{"compound": "freestanding (011)-oriented monoclinic Hf0.5Zr0.5O2 (P21/c) thin film with a thickness of 8 cation layers", "system": "Hf planes alternating with Zr planes, NH3 coverage: 3 per 38 Å² cell on each face", "method": "one-shot HSE06 on r2SCAN+rVV10 orbitals and geometries", "remark": "not checked against measurements", "surface energy per unit area (mean of both faces, relative to the crystal and free NH3 at 0 K) [J/m2]": 0.41, "total energy referenced to the bulk monoclinic (P21/c) crystal and isolated NH3 molecules at T = 0 K [meV per cation]": 121.1, "reaction energy per NH3 taken up by the bare film (negative if exothermic) [eV]": -0.887}